DFT results

| Crystal | Symmetry | System | Functional | Directionally averaged tensile surface stress [N/m] |
|---|---|---|---|---|
| Ta2Ru | I4/mmm | (103) surface, ending in Ta2Ru over Ta2Ru | DFT-r2SCAN | 4.4 |
| (110) YbSn3 surface | Pm-3m | half a layer of Sn termination above YbSn | DFT-r2SCAN | 0.5 |
| (100) Y4Mg3Ru2 surface | P2/m | half a layer of Mg termination above Y | DFT-r2SCAN | 1.4 |
| (100) LaGaOSe2 surface | Pca21 | half a layer of La2Se2 termination above Se | DFT-r2SCAN | -0.4 |
| (11-21) ErCuSn surface | P63/mmc | half a layer of Er termination above CuSn | DFT-r2SCAN | 1.1 |
| NiSbF | Pmmn | (010) surface, ending in NiSbF over NiSbF | DFT-r2SCAN | -2.3 |
| (001) Ag2AlF6 surface | P21/c | Ag termination above F | DFT-r2SCAN | -0.2 |
| (01-12) BiSb2Te4 surface | R-3m | Te termination above Te and Sb | r2SCAN+rVV10 | 0.3 |
| (010) Sr2CdAs2 surface | Cmc21 | Sr termination above As and Cd | r2SCAN+rVV10 | -0.1 |
| (20-1) Ba2Bi2O2Se3 surface | C2/m | Se termination above Bi | r2SCAN+rVV10 | -0.2 |
| (100) Cu2HgGeSe2S2 surface | C2 | half a layer of Cu termination above Se | DFT-r2SCAN | 0.0 |
| (0001) ordered Sc4.5Al1.5N surface | P-3m1 | Sc3Al termination above N, Sc3Al and N | DFT-r2SCAN | 1.2 |